Crystal  Space group  Functional  Result
Co8Nb3Zr  P3m1  r2SCAN  shortest Co–Co distance 2.38 Å; nearest-neighbour Nb–Co distance 2.73 Å; nearest-neighbour Zr–Co distance 2.82 Å
Mo5W  Cmmm  r2SCAN  shortest Mo–Mo distance 2.73 Å; nearest-neighbour W–Mo distance 2.73 Å
VAlMgS4  Imma  r2SCAN  nearest-neighbour Al–S distance 2.41 Å; nearest-neighbour Mg–S distance 2.41 Å; nearest-neighbour V–S distance 2.45 Å
PuCuCsS3  Cmcm  r2SCAN+rVV10  nearest-neighbour Cu–S distance 2.29 Å; nearest-neighbour Pu–S distance 2.69 Å; nearest-neighbour Cs–S distance 3.48 Å
Zr2I3Cl3  Amm2  r2SCAN+rVV10  nearest-neighbour Zr–Cl distance 2.56 Å; nearest-neighbour Zr–I distance 2.87 Å
Sn2Au3Sb2  C2/m  r2SCAN+rVV10  nearest-neighbour Au–Sb distance 2.71 Å; nearest-neighbour Au–Sn distance 2.77 Å
ScZr2In  Cmcm  r2SCAN  nearest-neighbour Sc–Zr distance 3.11 Å; nearest-neighbour Sc–In distance 3.15 Å
FeZnO3  P-1  r2SCAN+U  nearest-neighbour Fe–O distance 1.82 Å; nearest-neighbour Zn–O distance 1.97 Å
BiBa2  Pnma  r2SCAN+rVV10  nearest-neighbour Ba–Bi distance 3.61 Å
Ta2BAs  P63/mmc  r2SCAN  nearest-neighbour Ta–B distance 2.28 Å; nearest-neighbour Ta–As distance 2.65 Å
W2VTa  F-43m  r2SCAN  nearest-neighbour Ta–V distance 2.73 Å; nearest-neighbour Ta–W distance 2.73 Å; nearest-neighbour V–W distance 2.73 Å
Mg2YBa  P4/mmm  r2SCAN  nearest-neighbour Y–Mg distance 3.31 Å; nearest-neighbour Ba–Mg distance 3.79 Å
C17H12Br2N4O2S  P-1  r2SCAN+rVV10  nearest-neighbour H–O distance 1.03 Å; nearest-neighbour C–H distance 1.08 Å; nearest-neighbour C–O distance 1.22 Å; nearest-neighbour C–N distance 1.31 Å; shortest N–N distance 1.36 Å; shortest C–C distance 1.38 Å
InAuRbCl6  C2  r2SCAN+rVV10  nearest-neighbour Au–Cl distance 2.43 Å; nearest-neighbour In–Cl distance 2.43 Å; nearest-neighbour Rb–Cl distance 3.21 Å
Pd2RbCl8  C2/m  r2SCAN+rVV10  nearest-neighbour Pd–Cl distance 2.27 Å; nearest-neighbour Rb–Cl distance 3.32 Å
Ga4Mg2La  Immm  r2SCAN  shortest Ga–Ga distance 2.49 Å; nearest-neighbour Mg–Ga distance 2.71 Å; nearest-neighbour La–Ga distance 3.26 Å